DFT results

We ran optB88-vdW//rev-vdW-DF2 on the elementary step Mo(CH2CHCH2)4* → Mo(CH2CHCH2)3* + CH2CHCH2* on Mo(110) at an H precoverage of 11.4 nm⁻² (slab area 1.75 × 10⁻¹⁴ cm² per cell) (remark: the same calculation in rev-vdW-DF2 missed its lab check on clean surfaces' barriers) and found that its activation energy from the adsorbed reactant is 1.06 eV and its TS energy shift, covered minus clean surface, gas-referenced is 1.39 eV.

We ran RPBE//rev-vdW-DF2 on the acetylacetonate complex Ir(acac)(CO)2* splitting into Ir(acac)(CO)* and CO* on Ir(211) precovered to 2.2 B per nm² (1.82 nm² cell, acac: acetylacetonate) and found that its activation energy from the adsorbed reactant is 0.42 eV and its saddle-point energy with respect to the gaseous reactant is -1.41 eV.